Formula, Space group, System, Theory, Remark, Result
monoclinic VNbTaSi6, P2, -, GGA-PBE, -, density of states within about 0.2 eV of the Fermi level 0.426 states/eV per atom
Ni3Cu3Sn2, Pm, at 5 GPa, GGA-PBE, -, density of states within about 0.2 eV of the Fermi level 0.470 states/eV per atom
TiCrC2, R-3m, +0.8% biaxial strain in the (0001) plane, GGA-PBE, -, density of states within about 0.2 eV of the Fermi level 0.533 states/eV per atom; mean Fermi velocity 2.688 10⁵ m/s
hexagonal CdAu2Ni2Ge, P-6m2, -, revPBE, -, density of states within about 0.2 eV of the Fermi level 0.626 states/eV per atom
orthorhombic InPt2P, Pmn2_1, [001] axis strained uniaxially by +2%, LDA, -, density of states within about 0.2 eV of the Fermi level 0.300 states/eV per atom
CsCl-type RuZr, -, -, r²SCAN, -, density of states within about 0.2 eV of the Fermi level 0.248 states/eV per atom; mean Fermi velocity 7.457 10⁵ m/s
WReSe4, -, "sheet, +3.6% biaxial strain in its plane", GGA-PBEsol, -, "density of states within about 0.2 eV of the Fermi level 0.354 states/eV per atom; energy relative to the unstrained cell 36.06 meV/atom; mean in-plane stress, positive in tension 4.644 N/m"
rhombohedral GaIn4Sb5, R3m, [11-20] axis strained uniaxially by +1%, GGA-PBE, "doubtful: the k-mesh, or the interpolation on it, may be too coarse", density of states within about 0.2 eV of the Fermi level 0.031 states/eV per atom